Calculated properties

PBE+D3(BJ) run on Hf3V2S2Se8 [P3m1] finished: E_f = -1.08 eV atom⁻¹
GGA-PBEsol run on Si5GeSb8 [Pm] finished: E_f = 0.39 eV atom⁻¹
MACE-MPA-0 (machine-learned potential) run on PbGeO2Te [I4mm] finished: E_f = -0.83 eV atom⁻¹
AM05 run on Cd3ZnSeTe3 [R3m] finished: E_f = -0.33 eV atom⁻¹
PET-OMat-S+D3(BJ) (machine-learned potential) run on GeSiN2 [P3m1] finished: E_f = -0.59 eV atom⁻¹
GGA-PBEsol run on BaZrSi2O7 [Imma] finished: E_f = -2.81 eV atom⁻¹
SevenNet-l3i5 (machine-learned potential) run on CoIrGe2Si2 [R-3m] finished: E_f = -0.30 eV atom⁻¹
PBE+D3(BJ) run on HfTi3N4Cl4 [Cmm2] finished: E_f = -1.70 eV atom⁻¹
GGA-PBEsol run on ZrSi5C3Ge3 [P3m1] finished: E_f = 0.23 eV atom⁻¹
LDA run on SrBaHf2O6 [Fm-3m] (remark: doubtful: it includes the strain energy of another functional's geometry) finished: E_f = -3.67 eV atom⁻¹
SevenNet-0+D3(BJ) (machine-learned potential) run on Pb2SnTiO6 [P4/mmm] finished: E_f = -1.94 eV atom⁻¹
r²SCAN run on Ba3SiSe [P3m1] finished: E_f = -0.97 eV atom⁻¹
GGA-PBE run on LiAlS2 [R3m] finished: E_f = -1.15 eV atom⁻¹
GGA-PBE run on Fe4Co3Ni [P4/mmm] finished: E_f = -0.03 eV atom⁻¹
PW91 run on HfZrNiP [P21/m] finished: E_f = -0.99 eV atom⁻¹
LAK run on Mo2S3Se [P3m1] (remark: doubtful: it includes the strain energy of another functional's geometry) finished: E_f = -0.85 eV atom⁻¹
SevenNet-l3i5 (machine-learned potential) run on TiPbPBr, sheet finished: E_f = -0.71 eV atom⁻¹
MACE-MPA-0+D3(BJ) (machine-learned potential) run on Ba3ZrHf2O9 [Cmmm] finished: E_f = -3.57 eV atom⁻¹
optB88-vdW run on SnSi4C5 [P3m1] (remark: doubtful: it includes the strain energy of another functional's geometry) finished: E_f = 0.06 eV atom⁻¹
GGA-PBE run on Pt2Re2S7Se [P3m1] (remark: doubtful: it includes the strain energy of another functional's geometry) finished: E_f = -0.02 eV atom⁻¹
SevenNet-0 (machine-learned potential) run on BaCdSn2 [Amm2] (remark: doubtful: it relaxed to a cell whose proportions differ from the given one's by over 8%) finished: E_f = -0.38 eV atom⁻¹
RPBE run on Nb2ZrCN2 [I4/mmm] (remark: doubtful: it includes the strain energy of another functional's geometry) finished: E_f = -0.88 eV atom⁻¹
r²SCAN run on Ti2Ni2GeSi [Pmn21] (remark: doubtful: it includes the strain energy of another functional's geometry) finished: E_f = -0.77 eV atom⁻¹
GGA-PBEsol run on Ru2AsSe [Pmm2] (remark: doubtful: it includes the strain energy of another functional's geometry) finished: E_f = 0.09 eV atom⁻¹
GGA-PBE run on YBiCr2O6 [R3] finished: E_f = -2.02 eV atom⁻¹
LDA run on AsMn2SbO6 [R3m] (remark: doubtful: it includes the strain energy of another functional's geometry) finished: E_f = -1.54 eV atom⁻¹
SevenNet-l3i5 (machine-learned potential) run on CaZn5 [P6/mmm] finished: E_f = -0.24 eV atom⁻¹; vs measured: formation enthalpy = -138.1 kJ/mol (ξ)
PW91 run on GaY5N6 [P-6m2] (remark: doubtful: it includes the strain energy of another functional's geometry) finished: E_f = -1.36 eV atom⁻¹
MACE-MPA-0 (machine-learned potential) run on La2YSc3O9 [P-3m1] finished: E_f = -3.41 eV atom⁻¹
PET-OMat-S (machine-learned potential) run on Li2Ag4PtNi [R-3m] finished: E_f = -0.11 eV atom⁻¹
GGA-PBEsol run on LaYS3 [P3m1] finished: E_f = -2.10 eV atom⁻¹
r²SCAN run on AgAlAs2P2 [C2] (remark: doubtful: it includes the strain energy of another functional's geometry) finished: E_f = -0.13 eV atom⁻¹